KNa2O3PS [Cm, monoclinic], (001)-plane biaxial strain: -1.5% by r2SCAN => minimum optical phonon frequency ω_min at the Γ point (imaginary modes negative) 94.18 cm⁻¹, relative permittivity εr (electronic contribution, averaged over directions) 2.664, long-wavelength index of refraction (isotropic average) 1.632
Li2NaSb [R3m, rhombohedral] by HSE06 => minimum optical phonon frequency ω_min at the Γ point (imaginary modes negative) 93.69 cm⁻¹
CuSiSn2Sr [I4mm, tetragonal], constrained to the SrPtSn2Si lattice by HSE12s (remark: without LO-TO splitting) => highest-frequency Γ mode without LO–TO splitting 310 cm⁻¹
O4PRb2Tl [Imm2, orthorhombic], constrained to the K2TlPO4 lattice by PBEsol => static dielectric constant ε0 17.1
Sr2FeTaO6 [Fm-3m] by HSE06 (remark: not the ground state; without LO-TO splitting) => highest-frequency Γ mode without LO–TO splitting 879 cm⁻¹
SrIrZn2 [R3m], -1.5% biaxial strain in the (0001) plane by r2SCAN => lattice strain Δd/d0 of the (0001) planes 0.742 %
AgCoIrNi [Pmm2, orthorhombic], constrained to the CoNiAgCu lattice by PBEsol => minimum optical phonon frequency ω_min at the Γ point (imaginary modes negative) 107.5 cm⁻¹
AsSbZn [P3m1, trigonal], constrained to the HgSbAs lattice by rev-vdW-DF2 (remark: without LO-TO splitting) => highest-frequency Γ mode without LO–TO splitting 164 cm⁻¹